Formula  System  Theory  Remark  Result
Se-site-doped 2H-WSe<sub>2</sub> (P63/mmc) with an atomic ratio As/(Se + As) of 1% (3.2×10²⁰ cm⁻³)  layered bulk, neutral dopants in a periodic supercell, undoped r2SCAN+rVV10 lattice parameters, without SOC  LAK on r2SCAN+rVV10 geometries  not checked against measurements  Fermi level below the valence band edge (undoped host with as many holes in rigid bands) 0.207 eV; density of states at the Fermi level (undoped host with as many holes in rigid bands) 2.4e+21 per eV per cm³
SiGe (F-43m) with In on 3.7% of the Ge sites (8.7×10²⁰ cm⁻³)  ordered alloy, periodic array of neutral dopants, at the undoped r2SCAN lattice, no spin-orbit coupling  LAK on r2SCAN geometries  not checked against measurements  Fermi level below the valence band edge (undoped host with as many holes in jellium) 0.320 eV
germanium (space group Fd-3m) substitutionally doped with boron to 2.0×10²⁰ atoms/cm³ (0.463 atomic percent)  periodic dopants in charge state q = 0, undoped lattice parameters from r2SCAN, w/o SOC, CB edge taken as E<sub>c</sub>(L)  TASK on r2SCAN geometries  not checked against measurements  Fermi level below the valence band edge (undoped host with as many holes in rigid bands) 0.170 eV; density of states at the Fermi level (undoped host with as many holes in rigid bands) 1.9e+21 per eV per cm³
4H-SiC (P63mc) with Al on 6.25% of the Si sites (3.0×10²¹ cm⁻³)  periodic array of neutral dopants, site beside 4 C (hexagonal), at the undoped r2SCAN lattice, site symmetry 3m, no spin-orbit coupling  HSE06 on r2SCAN geometries  not checked against measurements; another form is close in energy, and other methods may prefer it  Fermi level below the valence band edge (undoped host with as many holes in jellium) 0.387 eV
2H-MoTe2 (P63/mmc) with Ta on 3.12% of the Mo sites (4.1×10²⁰ cm⁻³)  bulk layered crystal, periodic array of neutral dopants, at the undoped r2SCAN+rVV10 lattice, no spin-orbit coupling  LAK on r2SCAN+rVV10 geometries  not checked against measurements  Fermi level below the valence band edge (undoped host with as many holes in rigid bands) 0.104 eV; density of states at the Fermi level (undoped host with as many holes in rigid bands) 7.1e+21 per eV per cm³
Al-doped 3C-SiC (F-43m, 7.6×10²⁰ cm⁻³, 1.56% of Si sites substituted)  periodic dopants in charge state q = 0, undoped lattice parameters from r2SCAN, w/o SOC  r2SCAN  not checked against measurements  Fermi level below the valence band edge 0.088 eV; Fermi level below the conduction band edge 1.779 eV
InP (F-43m) with C on 3.7% of the P sites (7.3×10²⁰ cm⁻³)  periodic array of neutral dopants, at the undoped r2SCAN+rVV10 lattice, no spin-orbit coupling  LAK on r2SCAN geometries  not checked against measurements  Fermi level below the valence band edge 0.177 eV; Fermi level below the conduction band edge 1.605 eV
3C-SiC (F-43m) containing 1.8×10²¹ cm⁻³ of substitutional Ga_Si (3.7% of the Si sublattice)  periodic dopants in charge state q = 0, undoped lattice parameters from r2SCAN, w/o SOC  HSE06 on r2SCAN geometries  not checked against measurements; the Fermi level is uncertain  Fermi level below the valence band edge 0.225 eV; Fermi level below the conduction band edge 2.297 eV
GaN (P63mc) with Cd on 2.08% of the Ga sites (9.2×10²⁰ cm⁻³)  periodic array of neutral dopants, at the undoped r2SCAN lattice, no spin-orbit coupling  TASK on r2SCAN geometries  not checked against measurements  Fermi level below the valence band edge 0.077 eV; Fermi level below the conduction band edge 2.972 eV
silicon (space group Fd-3m) substitutionally doped with aluminum to 2.3×10²⁰ atoms/cm³ (0.463 atomic percent)  periodic dopants in charge state q = 0, undoped lattice parameters from r2SCAN, w/o SOC  TASK on r2SCAN geometries  not checked against measurements  Fermi level below the valence band edge (undoped host with as many holes in rigid bands) 0.133 eV; density of states at the Fermi level (undoped host with as many holes in rigid bands) 2.7e+21 per eV per cm³
phosphorus-doped 2H-MoS<sub>2</sub> (P63/mmc) at a doping concentration of 2.3×10²¹ cm⁻³ (6.25% of S sites)  layered bulk, neutral dopants in a periodic supercell, undoped r2SCAN+rVV10 lattice parameters, without SOC  r2SCAN on r2SCAN+rVV10 geometries  not checked against measurements  Fermi level below the valence band edge (undoped host with as many holes in rigid bands) 0.709 eV; density of states at the Fermi level (undoped host with as many holes in rigid bands) 8.5e+21 per eV per cm³
SiGe (F-43m) with Ga on 1.56% of the Si sites (3.7×10²⁰ cm⁻³)  ordered alloy, periodic array of neutral dopants, at the undoped r2SCAN lattice, no spin-orbit coupling  r2SCAN  not checked against measurements  Fermi level below the valence band edge 0.187 eV; Fermi level below the conduction band edge 0.920 eV